DFT results

crystal, space group, method, ΔEf [eV atom⁻¹]
Au4Al3Sn, Pmm2, r²SCAN, -0.2
Na2Hg2PoO6, C2/m, r²SCAN, -1.0
KNa2CrO4, I222, r²SCAN+U, -2.0
Ba3TaNb4O15, P4/mbm, r²SCAN, -3.2